First-principles data

| formula | symmetry | method | remark | formation energy referenced to the P4/mmm phases of NiPt and AlPt [meV per atom] |
|---|---|---|---|---|
| tetragonal AlNi₃Pt₄ | I4/mmm, #139 | r2SCAN | doubtful: the cell and its end members may not have kept one structure | -69.52 |
| tetragonal AlNiPt₂ | P4/mmm, #123 | r2SCAN | doubtful: the cell and its end members may not have kept one structure | -151.6 |